Simulation summary

r2SCAN gives NbInSn (Fdd2) a total magnetic moment per atom of 0.00 μB per atom.